[PBEsol] tetragonal La5Ag4Sn in P4/mmm: average DOS within approximately ±0.2 eV of the Fermi level = 1.085 states/eV per atom
[LDA] orthorhombic Ti2AuAg in Pmm2 (remark: doubtful: it includes the strain energy of another functional's geometry): heat of formation = -0.16 eV/atom
[vdW-DF2] trigonal BaW2O6 in P-31m: calculated bandgap = 0.00 eV
[rVV10] triclinic C12H12Cl4N2Ni in P-1: incompressibility = 21 GPa
[PET-OMat-S (machine-learned potential)] hexagonal Ti6NiS2 in P-62m: c44 = 80.55 GPa, Poisson's ratio from the Hill-averaged bulk and shear moduli = 0.270, longitudinal wave speed cL in a polycrystal = 6.914 km/s, transverse sound velocity vt of the polycrystalline aggregate = 3.883 km/s, Debye temperature from elastic constants = 526.1 K
[PBEsol] orthorhombic MgZnLa2Ge2 in Immm: incompressibility = 61 GPa
[revM11] monoclinic MgZn2Cl6 in C2/m: calculated minimum direct energy gap = 11.54 eV
[r2SCAN+D4] Zn8AlGa in C2/m, -1.5% biaxial strain in the (001) plane: atomic volume = 14.5 A^3/atom
[PBEsol] orthorhombic PbGe2SSe2 in Imm2, under 4 GPa pressure: power reflection coefficient at 589 nm = 63.90 %, refractive index at 589 nm = 5.653, optical extinction coefficient at a wavelength of 589 nm = 4.286, refractive index at 193 nm = 1.127, optical extinction coefficient at a wavelength of 193 nm = 1.745
[r2SCAN] orthorhombic Y8P4TeSe3 in Imm2, under 2 GPa pressure: longest P bond length in the first coordination shell = 2.780 Å, ΔV/V = -2.270 %
[PBEsol] monoclinic YLuSi2O7 in C2: average electron effective mass = 0.48 m₀
[rev-vdW-DF2] trigonal SiBi4Te7 in P-3m1, +1.5% (0001) biaxial strain, out-of-plane dimension fixed: strain energy per atom = 3.947 meV per atom, average of the two in-plane principal stresses (tension taken as positive) = 1.248 GPa
[TM] tetragonal Ni5GeSi in P4/mmm: heat of formation = -0.40 eV/atom
[HSEsol+SOC] cubic Ti6RuBi in Pm-3, under 6 GPa pressure: atomic volume = 15.8 A^3/atom
[r2SCAN] Mo3Al2C in P4132, +0.8% uniaxial strain along [111] (remark: doubtful: a reported test of magnetic order or of stability may not show what is said of it): longest Al bond length in the first coordination shell = 2.961 Å
[MACE-MPA-0 (machine-learned potential)] NiCu9 in Cm: atomic volume = 11.9 A^3/atom
[PBEsol] CsScS2 in P63/mmc, at 1.5 GPa: calculated bandgap = 1.47 eV
[mBJ] tetragonal GeSe2 (germanium diselenide) in I-42d (remark: doubtful): hole effective mass (harmonic mean over directions) = 0.675 m₀
[r2SCAN] hexagonal Zr2FeAl3 in P63/mmc (remark: not the ground state; doubtful): G_VRH = 86.73 GPa, modulus of elasticity (Hill average) = 210.2 GPa, c11 = 235.7 GPa, c12 = 66.74 GPa, c13 = 60.95 GPa, c33 = 246.1 GPa
[PBEsol] tetragonal MnAu5Sb in P4/mmm: average DOS within approximately ±0.2 eV of the Fermi level = 0.438 states/eV per atom, near-EF spin polarization = -19.12 %, largest local magnetic moment (spin contribution) = 4.027 μ_B, magneto-crystalline anisotropy energy per atom (positive values indicate an easy axis) = -0.137 meV per atom, magnetocrystalline anisotropy energy density (positive for an easy axis) = -1.163 MJ/m³, μ_orb of the most magnetic element = -0.026 μ_B
[r2SCAN] tetragonal MnCu7 in I4/mmm, using the MnPt7 cell parameters: calculated bandgap = 0.00 eV
[PBEsol] antiperovskite Ti3InN, +1.2% (111) biaxial strain: calculated bandgap = 0.00 eV
[LDA] trigonal Ga7AlTeSe7 in P3m1, under 4 GPa pressure: calculated bandgap = 0.43 eV
[r2SCAN+D4] Au2Al2C3 in R3m (remark: doubtful: it includes the strain energy of another functional's geometry): heat of formation = 0.77 eV/atom